Within PET-OMAD-S (machine-learned potential), monoclinic Ge3N8Si2Sn [Pm] is found to have a K0 of 146 GPa.
cubic AsBa6N2P [Fm-3m] was studied in vdW-DF-cx, where its theoretical band gap Eg equals 0.00 eV.
A neutral Se-on-Mo antisite (site 2 of 2) in WMo3Se8 [P-6m2] (36-atom cell) was studied in PBE, where its total spin magnetic moment of the cell equals 0.000 Bohr magnetons and its highest spin magnetic moment among all atomic sites equals 0.000 Bohr magnetons.
A (10-10)-oriented slab of NZr (thickness ≈ 8 Å, Nb substituted for the outermost Zr) was studied in PBEsol, where its D(E) averaged from about 0.2 eV below to about 0.2 eV above EF equals 0.397 states/eV per atom.